Ni3Cd3Te4 (Pm), -2.4% biaxial strain in the (010) plane; GGA-PBEsol; lattice constant a 6.230 Å; lattice constant b 4.072 Å; lattice constant c 8.521 Å; density 7.920 g/cm³; mean distance to the nearest neighbour 2.565 Å; shortest distance from Cd to its first shell of neighbours 2.536 Å
ScInN2 (P-3m1); LDA; energy of formation -1.39 eV/atom